Q: What does MGGAC give for As4Se2S3 (space group C2/c) (-3.6% uniaxial strain along [100])?
A: The photon energy at which the absorption coefficient reaches 10 μm⁻¹ is 2.314 eV, the optical reflectance for 589 nm light is 30.01 %, the refractive index n (λ = 589 nm) is 3.377, the refractive index n (λ = 193 nm) is 2.102 and the optical extinction coefficient at a wavelength of 193 nm is 1.771.

Q: What does LAK give for IrSbTe (space group Pmn2$_1$, No. 31)?
A: The photon energy at which the absorption coefficient reaches 10 μm⁻¹ is 1.727 eV, the optical reflectance for 589 nm light is 48.42 %, the refractive index n (λ = 589 nm) is 5.081, the optical extinction coefficient at a wavelength of 589 nm is 1.558, the refractive index n (λ = 193 nm) is 1.584 and the optical extinction coefficient at a wavelength of 193 nm is 2.378.

Q: What does PBE0 give for BaIn4O7 (space group Pmmn)?
A: The photon energy at which the absorption coefficient reaches 10 μm⁻¹ is 4.094 eV, the optical reflectance for 589 nm light is 9.382 %, the refractive index n (λ = 589 nm) is 1.883, the optical extinction coefficient at a wavelength of 589 nm is 0.000, the refractive index n (λ = 193 nm) is 2.004 and the optical extinction coefficient at a wavelength of 193 nm is 0.435.

Task: estimate the DD-r2SCANH result for ordered LuMo$_{0.5}$W$_{0.5}$N$_3$ (space group R3, No. 146).
Answer: photon energy at which the absorption coefficient reaches 10 μm⁻¹ 2.371 eV, optical reflectance for 589 nm light 35.91 %, refractive index n (λ = 589 nm) 3.991, optical extinction coefficient at a wavelength of 589 nm 0.005, refractive index n (λ = 193 nm) 2.241 and optical extinction coefficient at a wavelength of 193 nm 1.493

Task: estimate the PBEsol0 result for C2N2S (space group Cmce).
Answer: photon energy at which the absorption coefficient reaches 10 μm⁻¹ 6.996 eV, optical reflectance for 589 nm light 6.354 %, refractive index n (λ = 589 nm) 1.674, optical extinction coefficient at a wavelength of 589 nm 0.000, refractive index n (λ = 193 nm) 2.087 and optical extinction coefficient at a wavelength of 193 nm 0.019

Q: What does GGA-PBEsol give for ZnSnPb$_2$Te$_4$ (space group Pm, No. 6)?
A: The photon energy at which the absorption coefficient reaches 10 μm⁻¹ is 1.424 eV, the optical reflectance for 589 nm light is 49.11 %, the refractive index n (λ = 589 nm) is 4.254, the optical extinction coefficient at a wavelength of 589 nm is 2.416, the refractive index n (λ = 193 nm) is 1.044 and the optical extinction coefficient at a wavelength of 193 nm is 1.935.

Task: estimate the r²SCAN result for Ca2OsBiO6 (space group R-3).
Answer: photon energy at which the absorption coefficient reaches 10 μm⁻¹ 1.929 eV, optical reflectance for 589 nm light 23.87 %, refractive index n (λ = 589 nm) 2.764, refractive index n (λ = 193 nm) 1.863 and optical extinction coefficient at a wavelength of 193 nm 1.180

Q: What does HSE12 give for AcLi$_2$NaP$_2$ (space group P-3m1, No. 164) (uniaxial strain ε = -0.8% along [0001])?
A: The photon energy at which the absorption coefficient reaches 10 μm⁻¹ is 2.316 eV, the optical reflectance for 589 nm light is 30.27 %, the refractive index n (λ = 589 nm) is 3.443, the optical extinction coefficient at a wavelength of 589 nm is 0.088, the refractive index n (λ = 193 nm) is 2.221 and the optical extinction coefficient at a wavelength of 193 nm is 2.439.

Q: What does r²SCAN give for Ta$_2$AlYO$_8$ (space group P2, No. 3)?
A: The photon energy at which the absorption coefficient reaches 10 μm⁻¹ is 4.870 eV, the optical reflectance for 589 nm light is 13.65 %, the refractive index n (λ = 589 nm) is 2.172, the optical extinction coefficient at a wavelength of 589 nm is 0.000, the refractive index n (λ = 193 nm) is 2.299 and the optical extinction coefficient at a wavelength of 193 nm is 1.349.

Task: estimate the GGA-PBEsol result for K2NiF4-type Ca$_2$GeO$_4$ (-0.75% equibiaxial strain in (100)).
Answer: photon energy at which the absorption coefficient reaches 10 μm⁻¹ 4.845 eV, optical reflectance for 589 nm light 12.20 %, refractive index n (λ = 589 nm) 2.073, optical extinction coefficient at a wavelength of 589 nm 0.000, refractive index n (λ = 193 nm) 2.514 and optical extinction coefficient at a wavelength of 193 nm 0.977

Q: What does r²SCAN give for Y6ScAlN8 (space group P2/m)?
A: The photon energy at which the absorption coefficient reaches 10 μm⁻¹ is 1.637 eV, the optical reflectance for 589 nm light is 27.80 %, the refractive index n (λ = 589 nm) is 3.000, the optical extinction coefficient at a wavelength of 589 nm is 0.788, the refractive index n (λ = 193 nm) is 2.546 and the optical extinction coefficient at a wavelength of 193 nm is 1.230.

Q: What does rev-vdW-DF2 give for N (space group P6$_3$/mmc, No. 194) (pressurized to 1.5 GPa)?
A: The photon energy at which the absorption coefficient reaches 10 μm⁻¹ is 7.221 eV, the optical reflectance for 589 nm light is 4.062 %, the refractive index n (λ = 589 nm) is 1.505, the optical extinction coefficient at a wavelength of 589 nm is 0.000, the refractive index n (λ = 193 nm) is 1.743 and the optical extinction coefficient at a wavelength of 193 nm is 0.002.
Experimentally, N2 (solid) at ambient pressure has a refractive index of 1.22 (at 488 nm, 60 K).

Task: estimate the GGA-PBEsol result for SnK$_2$SeTe (space group P2$_1$/m, No. 11) (remark: doubtful).
Answer: photon energy at which the absorption coefficient reaches 10 μm⁻¹ 1.498 eV and optical reflectance for 589 nm light 23.17 %

Task: estimate the r²SCAN result for ordered GeTe$_{0.5}$S$_{1.5}$ (space group C2, No. 5) (uniaxial strain ε = -1% along [010]).
Answer: photon energy at which the absorption coefficient reaches 10 μm⁻¹ 2.470 eV, optical reflectance for 589 nm light 26.13 %, refractive index n (λ = 589 nm) 3.091, optical extinction coefficient at a wavelength of 589 nm 0.021, refractive index n (λ = 193 nm) 1.978 and optical extinction coefficient at a wavelength of 193 nm 1.558

Task: estimate the rev-vdW-DF2 result for BiSeCl (space group P2$_1$/m, No. 11).
Answer: photon energy at which the absorption coefficient reaches 10 μm⁻¹ 2.372 eV, optical reflectance for 589 nm light 34.11 %, refractive index n (λ = 589 nm) 3.797, optical extinction coefficient at a wavelength of 589 nm 0.194, refractive index n (λ = 193 nm) 0.664 and optical extinction coefficient at a wavelength of 193 nm 1.325

Task: estimate the GGA-PBEsol result for HfSiC$_2$ (space group R3m, No. 160) ([0001] axis strained by +2.25%, remaining dimensions unchanged).
Answer: photon energy at which the absorption coefficient reaches 10 μm⁻¹ 1.649 eV, optical reflectance for 589 nm light 37.40 %, refractive index n (λ = 589 nm) 3.808, optical extinction coefficient at a wavelength of 589 nm 1.102, refractive index n (λ = 193 nm) 2.188 and optical extinction coefficient at a wavelength of 193 nm 2.087